First-principles data

[rev-vdW-DF2] Zr(CH3O)(MeCp)2 adsorbed on Al-terminated D023-ZrAl3(110) (remark: some starts fell apart, so it may be short-lived): minimum adsorbate–surface Zr–Al distance = 2.93 Å, minimum adsorbate–surface O–Al distance = 1.90 Å, longest Zr-C bond length in the adsorbate = 2.56 Å, largest C-C bond length inside the adsorbate = 1.50 Å, intra-adsorbate Zr–O bond length = 2.15 Å, intra-adsorbate C–O bond length = 1.43 Å